r²SCAN+rVV10 predicts that half-Heusler LuPdSb (space group F-43m) has a volume per atom of 22 Å³ per atom.

PBE gives 1T-VS2 (space group P-3m1) a volume per atom of 20 Å³ per atom.

PBE gives RbIrGe (space group P4/nmm) a volume per atom of 33 Å³ per atom.

r2SCAN predicts that Y₂MgNi₂ (space group P4/mbm) has a volume per atom of 20 Å³ per atom.